Simulation summary

Q: What does DFT (r2SCAN) give for Ba2TaMoO6 [P4/mmm]?
A: The mass density is 7.86 g/cm3, the energy above the lowest-energy combination of other phases is 24 meV atom⁻¹, the cohesion energy is 6.43 eV per atom and the DOS(EF) is 0.11 per eV per atom.

Task: estimate the DFT (PBE) result for YCo4B3C [P2_1/m].
Answer: mass density 7.13 g/cm3, energy above the lowest-energy combination of other phases 57 meV atom⁻¹, cohesion energy 6.02 eV per atom and DOS(EF) 0.56 per eV per atom

Q: What does DFT (r2SCAN) give for WOCl3 [P-42_1m]?
A: The mass density is 4.32 g/cm3, the energy above the lowest-energy combination of other phases is -15 meV atom⁻¹ and the cohesion energy is 4.38 eV per atom.

Q: What does DFT (PBE) give for U4Zn7Ge6 [Im-3m]?
A: The mass density is 9.69 g/cm3, the cohesion energy is 3.36 eV per atom and the DOS(EF) is 0.91 per eV per atom.